Calculated properties

HSE06 run on Sc₂TeS₂ (Immm) finished: theoretical direct band gap = 2.07 eV
r²SCAN run on Gd₆WO₁₂ (R3̄), (213̄1) surface plane finished: surface energy per unit area = 0.95 J m-2
r²SCAN run on FeWN2 (P63/mmc), (10-10) surface finished: work function φ = 4.94 eV
derived from a search for surface states (r2SCAN) run on barium metaniobate (Pbam) (remark: may differ on a face or cut of like energy) finished: fraction of the bulk semilocal band gap retained at the surface = 96 %